Calculated properties

crystal; symmetry; system; theory; remark; result
MoRu2Ni2; I4mm; (110) surface, 7.4 Å film; DFT (r2SCAN); -; WF 4.8 eV
Ca3Y3AgS8; R-3m; neutral S vacancy (6-fold site), 30-atom cell, from the pure elements; MS1; doubtful: it includes the strain energy of another functional's geometry; formation energy E_f 4.8 eV
Hg2MgSe5Zn2(100) surface; No. 119; 6.2 Å film; r2SCAN+D4; -; E_vac − E_VBM 5.6 eV
Cd2MgO4Zn(010) surface; No. 12; 7.9 Å film; r2SCAN+rVV10; -; calculated band gap 0.2 eV